Computed values

Task: estimate the LDA result for the Ge1 La4 Sb1(001) surface (P21/m, No. 11) (8.6 Å thick layer).
Answer: density of states within about 0.2 eV of the Fermi level 1.479 states/eV per atom

Task: estimate the LDA result for C2 Ge1 Nb4 Sb1 (P-6m2, No. 187).
Answer: density of states within about 0.2 eV of the Fermi level 0.533 states/eV per atom

Task: estimate the rMS-RPBEl result for the (010) surface of CaRh2B2 (Fddd) (6.9 Å film).
Answer: density of states within about 0.2 eV of the Fermi level 0.384 states/eV per atom

Task: estimate the r2SCAN result for a thin (110)-oriented layer of Ba1 Ga1 Pd1 (roughly 10 angstroms thick, using the ordered phase's crystallographic axes, outermost barium atoms replaced by calcium).
Answer: density of states within about 0.2 eV of the Fermi level 0.597 states/eV per atom

Q: What does PBEsol give for the (11-20) surface of La6Co2Pd (P-31m) (3.5 Å film) (remark: doubtful)?
A: The density of states within about 0.2 eV of the Fermi level is 1.151 states/eV per atom.

Q: What does LDA give for a 2D form of S2 Se2 Sn1 W1 (Cm, No. 8) (thickness of 2 layers)?
A: The density of states within about 0.2 eV of the Fermi level is 0.314 states/eV per atom.

Q: What does LDA give for the (100) surface of NaAlSi (P4/nmm) (12.3 Å film)?
A: The density of states within about 0.2 eV of the Fermi level is 0.105 states/eV per atom.

Q: What does PBEsol+SOC give for the Ir1 Mn1 Ti1 Zn1(110) surface (F-43m, No. 216) (4.2 Å thick layer) (remark: doubtful)?
A: The density of states within about 0.2 eV of the Fermi level is 0.897 states/eV per atom, the largest spin moment on one atom is 3.469 μB and the largest orbital moment on one atom, in size is 0.066 μB.

Task: estimate the TASK result for the Ir3 Zn7(110) surface (C2/m, No. 12) (14.7 Å thick layer).
Answer: density of states within about 0.2 eV of the Fermi level 0.274 states/eV per atom

Q: What does r2SCAN give for a thin (100)-oriented layer of Ni1 Ru1 W2 (approximately 8 Å in thickness, {110}-oriented in the parent tetragonal frame, rhodium in place of the outermost nickel)?
A: The density of states within about 0.2 eV of the Fermi level is 0.945 states/eV per atom.

Q: What does PBEsol give for the ordered Ba0.5Ca0.5Au(110) surface (Fm-3m, No. 225) (5.3 Å thick layer) (remark: doubtful)?
A: The density of states within about 0.2 eV of the Fermi level is 0.726 states/eV per atom.

Q: What does r2SCAN give for the (11-20) surface of Sc4Ag2CuAl (R-3m) (4.7 Å film)?
A: The density of states within about 0.2 eV of the Fermi level is 1.135 states/eV per atom.

Task: estimate the AM05 result for the ordered ZrIn0.5Al0.5(110) surface (Pmmm, No. 47) (7.5 Å thick layer).
Answer: density of states within about 0.2 eV of the Fermi level 1.001 states/eV per atom

Q: What does r2SCAN+D3(BJ) give for Ca2W2N5 (C2/m)?
A: The density of states within about 0.2 eV of the Fermi level is 0.171 states/eV per atom.

Task: estimate the TM result for the Hf1 Sb1 Te1(100) surface (Immm, No. 71) (5.8 Å thick layer) (remark: doubtful).
Answer: density of states within about 0.2 eV of the Fermi level 0.435 states/eV per atom

Q: What does r2SCAN give for the ordered Zr0.5Ti0.5Fe(110) surface (P4/mmm, No. 123) (4.3 Å thick layer) (remark: doubtful)?
A: The density of states within about 0.2 eV of the Fermi level is 0.897 states/eV per atom, the spin polarisation near the Fermi level is -22.15 % and the largest spin moment on one atom is 2.404 μB.

Q: What does PBEsol give for Ir1 Ti2 V2 (I4/mmm, No. 139)?
A: The density of states within about 0.2 eV of the Fermi level is 0.995 states/eV per atom.

Q: What does r2SCAN+SOC give for the La1 Sr2 Te3(11-20) surface (P-3m1, No. 164) (9.2 Å thick layer)?
A: The density of states within about 0.2 eV of the Fermi level is 0.376 states/eV per atom.

Q: What does r2SCAN give for Fe2 Si4 Zr3 (C2/m, No. 12)?
A: The density of states within about 0.2 eV of the Fermi level is 0.461 states/eV per atom.

Q: What does PBEsol give for the Ni1 Pt4(110) surface (I4/m, No. 87) (4.3 Å thick layer)?
A: The density of states within about 0.2 eV of the Fermi level is 2.004 states/eV per atom and the largest spin moment on one atom is 0.000 μB.

Task: estimate the r2SCAN result for the B1 Ga1 Mn1(110) surface (Cmmm, No. 65) (11.1 Å thick layer).
Answer: density of states within about 0.2 eV of the Fermi level 0.367 states/eV per atom, spin polarisation near the Fermi level -1.37 % and largest spin moment on one atom 2.882 μB

Q: What does PBEsol give for the Fe4 Ni1 Pt3(110) surface (P4/mmm, No. 123) (9.4 Å thick layer)?
A: The density of states within about 0.2 eV of the Fermi level is 0.834 states/eV per atom, the spin polarisation near the Fermi level is -53.29 % and the largest spin moment on one atom is 3.131 μB.

Q: What does PBEsol give for F6 Na1 Rb2 Ru1 (Fm-3m, No. 225)?
A: The density of states within about 0.2 eV of the Fermi level is 0.795 states/eV per atom, the spin polarisation near the Fermi level is -99.97 % and the largest spin moment on one atom is 0.680 μB.

Q: What does PBEsol give for the Al5 Co4 Ta1(101) surface (P4/mmm, No. 123) (5.6 Å thick layer)?
A: The density of states within about 0.2 eV of the Fermi level is 0.829 states/eV per atom.